{"compound": "Sr3MnN3", "space_group": "Cmcm", "system": "Zn_Mn, 1 out of 4", "method": "PBEsol+DMFT", "maximum dynamically screened moment of a d shell in the paramagnetic state [Bohr magnetons]": 2.066, "max. instantaneous d moment [Bohr magnetons]": 2.490}
{"compound": "VOBr2", "space_group": "Immm", "system": "two-dimensional structure, layer count 2", "method": "PBEsol+DMFT", "maximum dynamically screened moment of a d shell in the paramagnetic state [Bohr magnetons]": 1.079, "max. instantaneous d moment [Bohr magnetons]": 1.692}
{"compound": "ordered W0.25Mo0.75", "space_group": "Fm-3m", "system": "Fe_Mo (next to 4 Mo and 4 W), Fe doping level: 8.33%", "method": "PBEsol+DMFT", "maximum dynamically screened moment of a d shell in the paramagnetic state [Bohr magnetons]": 1.732, "max. instantaneous d moment [Bohr magnetons]": 2.281}
{"compound": "Sr2TiRuO6", "space_group": "Fm-3m", "method": "PBEsol+DMFT", "maximum dynamically screened moment of a d shell in the paramagnetic state [Bohr magnetons]": 1.541, "max. instantaneous d moment [Bohr magnetons]": 1.983}
{"compound": "VSe2", "space_group": "P-6m2", "system": "Bi_Se (site 1 of 4), 1 out of 24", "method": "PBEsol+DMFT", "maximum dynamically screened moment of a d shell in the paramagnetic state [Bohr magnetons]": 0.928, "max. instantaneous d moment [Bohr magnetons]": 2.055}
{"compound": "NbSiSb", "space_group": "P4/nmm", "method": "PBEsol+DMFT", "maximum dynamically screened moment of a d shell in the paramagnetic state [Bohr magnetons]": 0.054, "max. instantaneous d moment [Bohr magnetons]": 1.714, "effective mass enhancement": 1.066}
{"compound": "Y6MnSn2", "system": "(10-10) film, about 14 Å thick (on the ordered crystal's own axes), with Pb for the outermost Sn", "method": "PBEsol+DMFT", "maximum dynamically screened moment of a d shell in the paramagnetic state [Bohr magnetons]": 1.068, "max. instantaneous d moment [Bohr magnetons]": 2.494, "effective mass enhancement": 1.193}
{"compound": "Co4Pd", "space_group": "R-3m", "method": "PBEsol+DMFT", "maximum dynamically screened moment of a d shell in the paramagnetic state [Bohr magnetons]": 1.035, "max. instantaneous d moment [Bohr magnetons]": 1.701, "effective mass enhancement": 2.469}
{"compound": "H2MnP2O7", "space_group": "C2/c", "system": "Ge_P, 1 out of 8", "method": "PBEsol+DMFT", "maximum dynamically screened moment of a d shell in the paramagnetic state [Bohr magnetons]": 4.861, "max. instantaneous d moment [Bohr magnetons]": 4.875}
{"compound": "LuVO3", "space_group": "Pnma", "system": "(001) surface, 10.3 Å film", "method": "PBEsol+DMFT", "maximum dynamically screened moment of a d shell in the paramagnetic state [Bohr magnetons]": 1.917, "max. instantaneous d moment [Bohr magnetons]": 2.138}
{"compound": "Ti2MnIr2CoAl2", "space_group": "P-4m2", "system": "Zn substituting for Mn, 1 in 4", "method": "PBEsol+DMFT", "maximum dynamically screened moment of a d shell in the paramagnetic state [Bohr magnetons]": 1.780, "max. instantaneous d moment [Bohr magnetons]": 2.498}
{"compound": "Ni4Cu5(110)", "space_group": "I4/mmm", "system": "film thickness 10.5 Å", "method": "PBEsol+DMFT", "maximum dynamically screened moment of a d shell in the paramagnetic state [Bohr magnetons]": 0.687, "max. instantaneous d moment [Bohr magnetons]": 1.018, "effective mass enhancement": 4.289}
{"compound": "CaFe4Al8", "space_group": "C2/m", "system": "B_i[0], 26-atom supercell", "method": "PBEsol+DMFT", "maximum dynamically screened moment of a d shell in the paramagnetic state [Bohr magnetons]": 1.012, "max. instantaneous d moment [Bohr magnetons]": 1.910}
{"compound": "CuPbF6", "space_group": "P-1", "system": "neutral Pb-on-Cu antisite, 32-atom cell", "method": "PBEsol+DMFT", "maximum dynamically screened moment of a d shell in the paramagnetic state [Bohr magnetons]": 0.955, "max. instantaneous d moment [Bohr magnetons]": 0.987}
{"compound": "BaRh2P2", "space_group": "I4/mmm", "system": "Fe_Rh, 1 out of 10", "method": "PBEsol+DMFT", "maximum dynamically screened moment of a d shell in the paramagnetic state [Bohr magnetons]": 0.449, "max. instantaneous d moment [Bohr magnetons]": 1.753}
{"compound": "Mn11Si5", "space_group": "Pm-3m", "system": "V_Mn[0] (next to 8 Mn), 32-atom supercell", "method": "PBEsol+DMFT", "maximum dynamically screened moment of a d shell in the paramagnetic state [Bohr magnetons]": 2.333, "max. instantaneous d moment [Bohr magnetons]": 2.777}